Calculated properties

amorphous SiO2 with a surface OH density of 4.1 nm⁻², band of the symmetric Si-C stretch of CH3 bonded to Si (mixed with the motion of the slab's own bonds; one mode per cell) at the reacting site after the step O-H* + SiMe3(NMe2) → O-SiMe2(NMe2)* + CH4, 1.5 nm² cell | r²SCAN+rVV10 (remark: such values missed their lab check in r2SCAN+rVV10; one small patch, and a learned potential made the glass; noisy force constants; the product may have lower forms; less sure, as it couples to atoms that were held) | band position (harmonic approximation) 728 cm-1
diamond cubic Si [Fd-3m], Pt on Si's site next to interstitial H, charge -1, C1 but nearly Cs symmetry, local vibrational mode: the 3rd highest of 3, a bend or wag of H across its bond to Pt | PBEsol at r²SCAN's lattice (remark: the ground state's spin is unsure) | ω_harm (64-site cell, 1 k-point) 582 cm-1